DFT results

2H-WTe₂ in P6₃/mmc by rev-vdW-DF2 → energy of formation -0.05 eV/atom; vs observed: WTe2 (Pmn21): formation enthalpy -38 kJ/mol (single crystal, 298.15 K, fluorine combustion calorimetry)